DFT results

* hexagonal NiIr11 (P-6m2), under 2 GPa: GGA-PBE change in cell volume -0.593 %
* hexagonal WO3 (P6/mmm), under 6 GPa: GGA-PBEsol change in cell volume -3.055 %
* hexagonal WS2 (P63/mmc), under 3 GPa: PBE+D3(BJ) change in cell volume -4.474 %
* MgZnO2 (P3m1), at 4 GPa: GGA-PBEsol change in cell volume -2.814 %